formula  system  method  remark  result
otherwise H-covered 4H-SiC(0001) with bilayer steps  reaction C2H5* → H* + C2H4(g) (β-hydride elimination; the group's β H atom goes to the C atom that bore the alkyl) at two neighbouring atoms of a step's edge (C-C2H5 and C-H), 2.62 nm² cell  ωB97M-V//r²SCAN+rVV10 with a CCSD(T) cluster correction  not checked against measurements; a lower path may exist  barrier height 3.76 eV; reverse barrier from the adsorbed products 3.53 eV
clean Si(001)-2×1, with one Ge atom just under the site  reaction Si2H6(g) → Si2H5* + H* (dissociative adsorption) at the two atoms of one dimer (bare Si and bare Si), 2.36 nm² cell  HSE06-D3(BJ)//r²SCAN+rVV10  r2SCAN+rVV10 missed its lab check on barriers  transition-state energy relative to the adsorbed state 0.22 eV; ΔE‡ measured from the infinitely separated reactants -0.62 eV; barrier for the reverse reaction 2.09 eV; max(E_j − E_i) over all states i and later states j of the reaction path 0.22 eV
α-cristobalite SiO2(101) with 4.9 single silanols per nm²  reaction O-Hf(C5H5)(NMe2)2* + NH2 → O-Hf(C5H5)(NMe2)(NMeCH2)* + NH3 (hydrogen abstraction by a radical; following O-H* + HfCp(NMe2)3 → O-Hf(C5H5)(NMe2)2* + HNMe2; the grafted Hf is bonded to one O of the surface), 1.63 nm² cell  HSE06-D3(BJ)//r²SCAN+rVV10  not checked against measurements; depends on whether the radical takes a hydrogen bond  transition-state energy relative to the adsorbed state 0.12 eV; ΔE‡ measured from the infinitely separated reactants -0.05 eV; reverse barrier from the adsorbed products 0.98 eV; maximum uphill energy along the full pathway through desorption, from any state to any later one 0.25 eV
Br-covered Nb(110) (0.8 Br atoms per nm² on the terrace)  etch step *Nb + *Br → NbBr(g) (the Nb is an adatom, and takes Br from the terrace), 1.23 nm² cell  rev-vdW-DF2//r²SCAN+rVV10  not checked against measurements; its electronic state is in doubt; the saddle may be that of another motion  activation energy barrier 0.40 eV; reverse barrier from the adsorbed products 0.25 eV
H-passivated Si(100)-2×1 with each dimer atom bonded to one H  reaction Si-H* + GeH4 → Si-GeH3* + H2, 1.18 nm² cell  r²SCAN+rVV10  this method missed its lab check on barriers; a lower path may exist  ΔE‡ (from the adsorbed state) 2.35 eV; transition-state level, with the zero of energy at the separated reactants 2.16 eV
H-terminated Ge(001)-(2×1) except at the reaction site  reaction Si2H6(g) → SiH3* + SiH3* (dissociative adsorption) at the two atoms of one dimer (bare Ge and bare Ge), 2.56 nm² cell  HSE06-D3(BJ)//r²SCAN+rVV10 with a ωB97M-V cluster correction  r2SCAN+rVV10 missed its lab check on barriers  transition-state energy relative to the adsorbed state 0.34 eV; ΔE‡ measured from the infinitely separated reactants -0.20 eV; barrier for the reverse reaction 2.08 eV; max(E_j − E_i) over all states i and later states j of the reaction path 0.34 eV
amorphous InGaZnO4 with a surface OH density of 6.9 nm⁻²  reaction O-InMe(dmp)* + H2O → O-In(OH)(dmp)* + CH4 (co-reactant's ligand exchange; following O-H* + InMe2(dmp) → O-InMe(dmp)* + CH4; the grafted In is bonded to two O of the surface; dmp = 3-dimethylaminopropyl), 1.16 nm² cell  RPBE//r²SCAN+rVV10  r2SCAN+rVV10 missed its lab check on barriers; one patch of a glass that a learned potential made; the barrier may be largely the molecule's release from another site  transition-state energy above the adsorbed reactants 1.21 eV; energy of the activated complex with the isolated reactants taken as zero 1.01 eV; reverse barrier from the adsorbed products 1.68 eV
uncovered Cu2O(111) surface  reaction SiMe3(NMe2) → SiMe3* + NMe2* (dissociative adsorption), 1.24 nm² cell  RPBE//r²SCAN+rVV10  r2SCAN+rVV10 missed its lab check on barriers; the reference surface relaxed to a lower form  transition-state energy relative to the adsorbed state 1.36 eV; ΔE‡ measured from the infinitely separated reactants 1.35 eV; barrier for the reverse reaction 0.80 eV
amorphous Al2O3 with 7.2 OH/nm²  reaction O-H* + Ru(cymene)(chd) → O-Ru(cymene)(chd·H)* (Ru(cymene)(chd) = (1,3-cyclohexadiene)(p-cymene)ruthenium), 1.11 nm² cell  HSE06-D3(BJ)//r²SCAN+rVV10  r2SCAN+rVV10 missed its lab check on barriers; a lower path may exist; crowded by its periodic images; includes a surface proton's move; one patch of a glass that a learned potential made; the saddle may be that of another motion; the slab has a lower form  ΔE‡ (from the adsorbed state) 1.11 eV
F-covered Ru(0001) (4.0 F atoms per nm² on the terrace)  etch step *RuO3 + *F → RuO3F(g) (the Ru is an adatom, and takes F from the terrace), 1.01 nm² cell  rev-vdW-DF2//r²SCAN+rVV10  not checked against measurements; a higher saddle may lie on the way; a lower path may exist; other bonds change too; the path was followed in a higher electronic state  activation energy barrier 0.46 eV
borophosphosilicate glass with a 3:2:14 molar ratio of boron to phosphorus to silicon (model composition Si28B6P4O75)  reaction Si-O + NH3 → Si-NH2 + H-O of one molecule with one Si-O bond, at the bond with the lowest transition state found  r²SCAN on r²SCAN+rVV10 geometries  barely checked against measurements; the glass is a bond-switching model; probably about 0.2 eV too low, to judge by coupled cluster on molecules  barrier height from the molecule's lowest-energy configuration adjacent to the bond 0.64 eV
amorphous Si3N4 with 4.3 NH2 and 4.3 NH per nm², carrying the product of Ru(tmm)(CO)3 → Ru(tmm)(CO)2* + CO  reaction Ru(tmm)(CO)2* + H2 → Ru(tmm)(CO)2(H2) (which leaves the surface), 1.16 nm² cell  rev-vdW-DF2//r²SCAN+rVV10  not checked against measurements; a higher saddle may lie on the way; its edge-sharing tetrahedra may be unusually reactive; one patch of a glass that a learned potential made; the slab has a lower form  ΔE‡ (from the adsorbed state) 0.94 eV; transition-state level, with the zero of energy at the separated reactants 0.85 eV
bare a-HfO2 slab  etch step CF4(g) → CF3 (on 1 O) + F (on 1 Hf) (CF4 breaking its C-F bond), 1.19 nm² cell  RPBE//r²SCAN+rVV10  not checked against measurements; one patch of a glass that a learned potential made  ΔE‡ relative to the adsorbed state 1.63 eV; relative energy of the transition state, with the separated reactants as zero 1.90 eV; reverse activation barrier, E_a,rev 2.92 eV; largest cumulative energy rise between any state and a later one on the reaction pathway 1.90 eV
clean (111) facet of Cu  reaction HfCl4 → HfCl3* + Cl* at a full inhibitor layer of acetylacetone (enol) (bound by Hacac → C5H7O2* + ½ H2; 2.7 per nm²), less one molecule per cell,, 1.48 nm² cell  optB88-vdW//r²SCAN+rVV10  not checked against measurements; its electronic state is in doubt  ΔE‡ (from the adsorbed state) 1.00 eV
hydroxylated m-ZrO2(-111), OH_br density = 4.5 nm⁻² (br = bridging)  reaction O-Zr(NMe2)3* → O-Zr(NMe2)(NMeCH2)* + HNMe2 (hydrogen transfer between ligands; following O-H* + Zr(NMe2)4 → O-Zr(NMe2)3* + HNMe2; the grafted Zr is bonded to two O of the surface), 1.33 nm² cell  ωB97M-V//r²SCAN+rVV10  not checked against measurements  barrier height 1.77 eV; reverse barrier from the adsorbed products 0.80 eV; maximum uphill energy along the full pathway through desorption, from any state to any later one 2.25 eV
bare TiN(100)  reaction MoO2Cl2 → MoO2Cl* + Cl*, 1.16 nm² cell  r²SCAN+rVV10  this method missed its lab check on barriers  ΔE‡ (from the adsorbed state) 0.91 eV; transition-state level, with the zero of energy at the separated reactants -3.95 eV
clean (110) facet of W  reaction MoCl5 → MoCl4* + Cl* at a full inhibitor layer of 1-hexyne (bound by BuCCH → C6H9* + ½ H2; 5.4 per nm²), less one molecule per cell,, 1.48 nm² cell  r²SCAN+rVV10  not checked against measurements; an unconfirmed saddle; other bonds change too; the adsorbed precursor is ionized, so this holds only at about one per cell; the inhibitors move aside, over an unknown barrier; the top may be a constrained point on the way into the layer  ΔE‡ (from the adsorbed state) 0.46 eV
clean (110) face of AlAs  reaction Te (adatom) + As (top layer) → Te (top layer) + As (adatom) (an adatom's exchange into the top layer), 1.36 nm² cell  rev-vdW-DF2//r²SCAN+rVV10  not checked against measurements; a spin crossing wasn't calculated; its electronic state is in doubt  barrier height 1.23 eV; barrier for the reverse reaction 1.20 eV